Simulation summary

Within RPBE//r2SCAN+rVV10, the etch step ClF3(g) → Cl (on 3 Ti) + 3 F (each on 3 Ti) (ClF3 breaking its Cl-F bond) on clean TiN(111), Ti-terminated (0.93 nm² cell) (remark: not checked against measurements; its electronic state is in doubt; r2SCAN+rVV10's magnetism here may be an artefact) is found to have an energy of reaction, separated reactants to product of -15.87 eV.

the reaction Pt(CH3)2(cod)* → Pt(cyclo[CH2CH2CHCHCH2CHCHCH])(CH3)2* + H* on Pt(111) (cod: 1,5-cyclooctadiene) was studied in optB88-vdW//rev-vdW-DF2 (remark: this method puts whole depositions too far uphill; an adsorbate's ring lies on the surface, and has nearly left its metal), where its ΔE_rxn (species adsorbed separately) equals -0.33 eV.

The reaction Si-H + CH3OH → Si-OCH3 + H2 of one molecule with one Si-H bond in a-Si:H (10% H, H12Si108 cell) (at one 1.5 Å bond picked as typical, with the attacked Si bonded to H at 1.50, Si at 2.38, Si at 2.39 and Si at 2.41 Å, and the leaving H to 1 Si) was studied in r2SCAN+rVV10 (remark: this method missed its lab check on reaction energies; a learned potential made the glass; some cells of the glass have a lower form), where its energy of reaction (referenced to the free gas and pristine glass, with the byproduct desorbed to the gas phase, negative when favorable) equals 0.09 eV.

the elementary step cod* → cyclo[CCH2CH2CHCHCH2CH2CH]* + H* on the Rh(100) surface (cod: 1,5-cyclooctadiene) was studied in optB88-vdW//rev-vdW-DF2 (remark: not checked against measurements), where its ΔE_rxn (species adsorbed separately) equals -0.24 eV.

Within RPBE//r2SCAN+rVV10, the etch step (*Si)3CH + NF2(g) → (*Si)3C• + NHF2(g) (NF2• taking H) on 4H-SiC(000-1) surface with each topmost C atom terminated by one H atom (0.98 nm² cell) (remark: not checked against measurements; on the hexagonally stacked one of this polytype's two terraces; the product is barely a minimum) is found to have a reaction energy before product desorption (relative to isolated reactants) of 0.93 eV and a desorption energy E_des of the volatile product of 0.13 eV.

the reaction N2O* → NO* + N* on Ru(0001) precovered with 2.9 PF3 per nm² (1.02 nm² cell) was studied in RPBE//rev-vdW-DF2 (remark: not checked against measurements), where its ΔE_rxn (species adsorbed separately) equals -2.27 eV.

The etch step *NH2 + *NH → *N + NH3(g) (NH3 forming from NH2 and a neighbouring NH; once the site has reacted with 3 HCl) on clean (001) facet of β-Mo2N (1.44 nm² cell) was studied in RPBE//r2SCAN+rVV10 (remark: not checked against measurements; its electronic state is in doubt; r2SCAN+rVV10's magnetism here may be an artefact; the initial surface may have a lower form; the surface is metastable, as it has a lower form), where its reaction energy to the separated products equals 1.02 eV and its ΔE_rxn (to adsorbed products) equals 0.06 eV.

Within optB88-vdW//rev-vdW-DF2, the Ru(CH3)Cl3* fragmentation step giving RuCl3* + CH3* on a RuAl(110) slab with an Al/Ru mixed termination (remark: this method puts whole depositions too far uphill) is found to have a ΔE_rxn (species adsorbed separately) of 0.52 eV.